| crystal | space group | system | functional | density of states within about 0.2 eV of the Fermi energy [states/eV per atom] |
|---|---|---|---|---|
| trigonal Al6Cu2AgPt | P3m1 | - | hybrid DFT (HSE06) | 0.236 |
| Ti2VNi3 | R-3m | - | DFT (r2SCAN) | 1.268 |
| monoclinic Y3AsS | P21/m | - | r2SCAN+SOC | 0.606 |
| rhombohedral Ru2Ta3 | R-3m | at the lattice parameters of Mo3Ru2 | MS-B86bl | 1.189 |